DFT results

Formula & Space group & Case & Functional & Electron affinity (EA) [eV] & expt. \\
\hline
CsCl-type CsI & Pm-3m & (110) surface, 13.2 Å film & PBE & 1.61 & CsI (Pm-3m): electron affinity = 0.1 eV \\
rock-salt BaSe & Fm-3m & (001) surface, 6.7 Å film & r²SCAN & 1.81 & BaSe (cubic, Fm-3m): electron affinity = 0.95 eV (298 K) \\
tetradymite-type Sb2SeTe2 & R-3m & sheet, 2 layers & HSEsol & 4.44 & - \\
ordered Mg$_{0.5}$Zn$_{0.5}$O & C2/m, monoclinic & (010) surface plane, 7.5 Å film & RPBE+D3 & 3.66 & - \\